DFT results

We ran mBJ on BaSrHf2O6 (space group Imm2) (remark: doubtful) and found that its hole mass (harmonic mean over directions) is 2.671 m_e.
When Si2GeO6 (space group C222) (+2% (001) biaxial strain) is calculated with LDA (remark: doubtful), the hole mass (harmonic mean over directions) is 2.748 m_e.
When ScZnAlO4 (space group R3m) is calculated with PBE (remark: doubtful), the hole mass (harmonic mean over directions) is 1.732 m_e.
When Li3Ag2F5 (space group Immm) ((001) biaxial strain, ε∥ = +1.6%, ε⊥ = 0) is calculated with PBEsol, the hole mass (harmonic mean over directions) is 2.331 m_e, the energy relative to the unstrained cell is 2.362 meV/atom and the mean in-plane stress, positive in tension is 2.169 GPa.
When InGaN2 (space group P3m1) is calculated with AM05, the hole mass (harmonic mean over directions) is 0.146 m_e.
When Sc5InN6 (space group P2/m) (+0.8% (001) biaxial strain) is calculated with PBEsol, the hole mass (harmonic mean over directions) is 0.427 m_e, the energy relative to the unstrained cell is 2.014 meV/atom and the mean in-plane stress, positive in tension is 3.692 GPa.
We ran PW91 on monoclinic AlNbO4 (under +5.4% shear between [001] and [010]) (remark: doubtful) and found that its hole mass (harmonic mean over directions) is 2.815 m_e.
When La2ScAlO6 (space group I4/m) (+0.8% (001) biaxial strain) is calculated with PBEsol, the hole mass (harmonic mean over directions) is 1.039 m_e, the energy relative to the unstrained cell is 1.335 meV/atom and the mean in-plane stress, positive in tension is 2.494 GPa.
We ran rev-vdW-DF2 on ordered WSe1.5Te0.5 (space group P3m1) (ε_[11-20] = -2%, uniaxial) and found that its hole mass (harmonic mean over directions) is 1.137 m_e, its energy relative to the unstrained cell is 4.941 meV/atom and its uniaxial stress, positive in tension is -3.675 GPa.
When Ba3ZrTi2O9 (space group Pmm2) (under +1.12% shear between [100] and [010]) is calculated with r2SCAN (remark: doubtful: the cell may not be fully relaxed), the hole mass (harmonic mean over directions) is 1.348 m_e, the energy relative to the unstrained cell is 0.589 meV/atom and the shear stress is 1.245 GPa.
We ran PBEsol on RbNa5S6 (space group Amm2) ((010) biaxial strain, ε∥ = +3%, ε⊥ = 0) and found that its hole mass (harmonic mean over directions) is 1.232 m_e.
When TiZrO4 (space group R-3m) is calculated with LAK, the hole mass (harmonic mean over directions) is 0.736 m_e.
We ran mBJ on LuNbO4 (space group P-4m2) (at p = 12 GPa) (remark: doubtful) and found that its hole mass (harmonic mean over directions) is 1.443 m_e.
We ran LDA on MgCdHgSe3 (space group P3m1) (remark: doubtful: the gap is so narrow that the bands may be inverted) and found that its hole mass (harmonic mean over directions) is 0.077 m_e.
We ran r2SCAN on SnHfSi2O8 (space group Imm2) (+0.8% biaxial strain in the (001) plane) and found that its hole mass (harmonic mean over directions) is 1.653 m_e, its energy relative to the unstrained cell is 1.282 meV/atom and its mean in-plane stress, positive in tension is 2.941 GPa.
We ran mBJ on Mg2SnGeN4 (space group Pc) (+0.75% (100) biaxial strain) and found that its hole mass (harmonic mean over directions) is 0.802 m_e.
When AgCuBr2 (space group R-3m) is calculated with r2SCAN (remark: doubtful), the hole mass (harmonic mean over directions) is 0.748 m_e.
When GeSiO4 (space group Cc) (+1.6% biaxial strain in the (001) plane, other dimensions held) is calculated with revPBE (remark: doubtful), the hole mass (harmonic mean over directions) is 3.528 m_e.
When NaCu7O4 (space group C2/m) is calculated with PBE+D4 (remark: doubtful), the hole mass (harmonic mean over directions) is 1.019 m_e.
When NaAgGeS3 (space group P21) is calculated with r²SCAN+D3(BJ), the hole mass (harmonic mean over directions) is 1.261 m_e.
We ran PBEsol on ordered In1.5Al0.5O3 (space group R3) (+1.6% (0001) biaxial strain) (remark: doubtful) and found that its hole mass (harmonic mean over directions) is 2.637 m_e.
When K2TaNbO6 (space group R3m) ((0001) biaxial strain, ε∥ = +4.5%, ε⊥ = 0) is calculated with RPBE (remark: doubtful), the hole mass (harmonic mean over directions) is 1.839 m_e.
When ordered Cd0.8Hg0.2S (space group Imm2) (+3% (001) biaxial strain) is calculated with LDA, the hole mass (harmonic mean over directions) is 0.137 m_e, the energy relative to the unstrained cell is 6.389 meV/atom and the mean in-plane stress, positive in tension is 1.376 GPa.
When BaPbZr2O6 (space group I4mm) (-1.6% (001) biaxial strain) is calculated with PBEsol, the hole mass (harmonic mean over directions) is 0.941 m_e, the energy relative to the unstrained cell is 6.981 meV/atom and the mean in-plane stress, positive in tension is -4.462 GPa.